DFT results

AuBrCl [P21/m]
functional: vdW-DF3-opt2
formation energy per atom: -0.32 eV per atom

CrPb4 [No. 229]
functional: DFT-HSE06
remark: not the ground state
calculated band gap: 0.00 eV

Li2ZnSiS4 [No. 82]
functional: DD-r²SCANH
calculated lowest direct bandgap: 5.298 eV

L12 FePd3 [Pm-3m], at 7.5 GPa
functional: PBEsol+DMFT
highest long-lived on-site d-electron moment in the paramagnetic (PM) phase: 2.969 μB
largest instantaneous d-shell magnetic moment: 3.082 μB

YMn2Al2C [P4/mmm]
functional: PBEsol+SOC
calculated band gap: 0.00 eV

Sc3Ru2Ga [P4/mmm]
functional: r²SCAN+D3(BJ)
volume per atom: 16.8 A^3/atom

NbZn2Ga [No. 123], -1.5% uniaxial strain along [100]
functional: BEEF-vdW
calculated band gap: 0.00 eV

Ge5Si2C [No. 156]
functional: DFT-HSE06
lowest zone-center optical phonon frequency (negative if imaginary): 63.31 1/cm